We ran r2SCAN+rVV10 on ordered Cs$_{0.5}$Rb$_{0.5}$CO$_{2}$ (Pnma, #62) and found that its self-trapped hole (STH) level above E$_{v}$ is 3.11 eV and its E$_{ST}$ (hole) is 1.25 eV.

When V2TeO7 (P212121) is calculated with DFT (r2SCAN), the self-trapped hole (STH) level above E$_{v}$ is 2.25 eV and the E$_{ST}$ (hole) is 1.02 eV.

When YAgF4 (Pnma) is calculated with DFT (r2SCAN), the self-trapped hole (STH) level above E$_{v}$ is 3.14 eV and the E$_{ST}$ (hole) is 1.44 eV.

We ran DFT (r2SCAN) on Na3GaSiO5 (Pna21) and found that its self-trapped hole (STH) level above E$_{v}$ is 2.47 eV and its E$_{ST}$ (hole) is 1.16 eV.

We ran DFT (r2SCAN) on K4CuCl5 (P2/c) and found that its self-trapped hole (STH) level above E$_{v}$ is 2.18 eV and its E$_{ST}$ (hole) is 1.05 eV.

When KLiCuPO$_{4}$ (P2$_{1}$2$_{1}$2, #18) is calculated with DFT (r2SCAN), the self-trapped hole (STH) level above E$_{v}$ is 2.52 eV and the E$_{ST}$ (hole) is 1.37 eV.

When Li$_{3}$Cu$_{2}$Al$_{5}$S$_{10}$ (I$\bar{4}$2d, #122) is calculated with DFT (r2SCAN), the self-trapped hole (STH) level above E$_{v}$ is 0.27 eV and the E$_{ST}$ (hole) is 0.10 eV.

When N$_{3}$S$_{3}$F$_{3}$ (trithiazyl trifluoride) (R$\bar{3}$, #148) is calculated with r2SCAN+rVV10, the self-trapped hole (STH) level above E$_{v}$ is 1.30 eV and the E$_{ST}$ (hole) is 0.44 eV.

When Al$_{3}$O$_{3}$N (R$\bar{3}$m, #166) is calculated with DFT (r2SCAN), the self-trapped hole (STH) level above E$_{v}$ is 2.11 eV and the E$_{ST}$ (hole) is 0.80 eV.

We ran DFT (r2SCAN) on Ca$_{16}$Hf$_{15}$TeO$_{48}$ (P1, #1) and found that its self-trapped hole (STH) level above E$_{v}$ is 2.04 eV and its E$_{ST}$ (hole) is 0.90 eV.

When MgAl$_{2}$GeN$_{4}$ (I$\bar{4}$2m, #121) is calculated with DFT (r2SCAN), the self-trapped hole (STH) level above E$_{v}$ is 0.94 eV and the E$_{ST}$ (hole) is 0.30 eV.

When Bi25VO40 (C2) is calculated with DFT (r2SCAN), the self-trapped hole (STH) level above E$_{v}$ is 1.86 eV and the E$_{ST}$ (hole) is 0.94 eV.

We ran DFT (r2SCAN) on Be8BCl3F16 (Imm2) and found that its self-trapped hole (STH) level above E$_{v}$ is 1.82 eV and its E$_{ST}$ (hole) is 0.67 eV.

When B-type dysprosium(III) oxide is calculated with DFT (r2SCAN), the self-trapped hole (STH) level above E$_{v}$ is 1.83 eV and the E$_{ST}$ (hole) is 0.50 eV.

We ran DFT (r2SCAN) on GaVO$_{4}$ (gallium vanadate) (I$\bar{4}$, #82) and found that its self-trapped hole (STH) level above E$_{v}$ is 1.66 eV and its E$_{ST}$ (hole) is 0.73 eV.

We ran DFT (r2SCAN) on Li$_{2}$La$_{8}$Si$_{6}$O$_{24}$(O$_{2}$) (P3, #143) and found that its self-trapped hole (STH) level above E$_{v}$ is 2.83 eV and its E$_{ST}$ (hole) is 1.39 eV.